compound; space group; case; functional; remark; result
tetragonal Ag8TaSc; No. 83; -; optB88-vdW; -; heat of formation 0.0 eV/atom
orthorhombic CoSi; No. 62; ε_[010] = +1%, uniaxial; LDA; -; "DOS within ~0.2 eV of EF 0.572 states/eV per atom; elastic strain energy 0.418 meV per atom; σ_uniaxial (tensile > 0) 1.233 GPa"
monoclinic In2ZnCu2Se3S2; No. 8; -; GW (G0W0@HSE06); -; calculated bandgap energy 0.9 eV
orthorhombic CaMg3O4; No. 47; -; HSE06; -; heat of formation -2.8 eV/atom
Ag2Al; C2/m; -; EAM (force field); -; lowest ω_opt(Γ) (< 0 if imaginary) 62.46 cm-1
tetragonal Zn4SSe2Te; No. 121; -; r²SCAN0+SOC; -; calculated bandgap energy 3.3 eV
cubic Ga2Sc6N; No. 225; -; HSEsol; -; DOS within ~0.2 eV of EF 0.712 states/eV per atom
BeZnTe2; Pmn21; -2.4% uniaxial strain along [001]; r²SCAN; -; static k value 9
cubic IrRh3; No. 221; ε_[001] = -3%, uniaxial; optB88-vdW; -; "DOS within ~0.2 eV of EF 1.335 states/eV per atom; mean Fermi speed 4.875 10⁵ m/s; elastic strain energy 13.44 meV per atom; σ_uniaxial (tensile > 0) -9.956 GPa"
hexagonal WMo5H6; No. 189; -; PBEsol; -; volume per atom 9 Å³ per atom
orthorhombic Bi2Al5AsSe3; No. 25; -; SevenNet-l3i5 (machine-learned potential); -; bulk modulus B 28 GPa
orthorhombic ZnBe2SSe2; No. 36; -; PBEsol; -; "hole effective mass (harmonic mean over directions) 0.477 m_e; arithmetic mean of the Voigt and Reuss shear moduli 46.15 GPa; modulus of elasticity (Hill average) 115.9 GPa; Poisson's ratio from the Hill-averaged bulk and shear moduli 0.256; longitudinal sound speed in the polycrystalline material 5.708 km s⁻¹"
triclinic V2Ca2O7; No. 2; -; r²SCAN; -; maximum distance from V to its first-shell neighbors 2.039 Å
tetragonal In3Sc2La; No. 123; -; SG4; -; calculated bandgap energy 0.0 eV
rhombohedral Cu2MgSr; No. 166; -; r²SCAN+SOC; -; heat of formation -0.1 eV/atom
Rb2MgCdF6; Fm-3m; -; PBEsol; doubtful: two programs disagree under PBEsol; hole effective mass (harmonic mean over directions) 8.252 m_e